{"formula": "a free-standing (101) film of 6 cation layers cut from tetragonal (P42/nmc) ZrO2", "case": "indexed on a 3.6 × 3.6 × 5.2 Å cell, with 2 H2O taken up on each face, doped with 1 La for Zr and 1 interstitial H per 45 Å² cell, dopants in the outermost cation layer", "xc": "r2SCAN+rVV10", "remark": "not checked against measurements; includes a lasting rearrangement of the host", "average effective coordination number of La": 7.6, "mean distance from La to its bonded neighbours [Å]": 2.482, "average Bader charge of La [e]": 2.21, "smallest La-to-H distance r_min [Å]": 3.08, "average change in bond vectors far from the dopants [Å]": 0.01}
{"formula": "6-cation-layer rutile (P42/mnm) GeO2(110) slab in vacuum", "case": "2×1 cell, bare, doped with 2 La for Ge and 1 O vacancy per 36 Å² cell, dopants in the second cation layer", "xc": "r2SCAN+rVV10", "remark": "not checked against measurements", "average effective coordination number of La": 7.35, "mean distance from La to its bonded neighbours [Å]": 2.513, "average Bader charge of La [e]": 2.26, "shortest La–La distance [Å]": 3.93, "d_min(La–V_O) [Å]": 0.98, "average change in bond vectors far from the dopants [Å]": 0.01}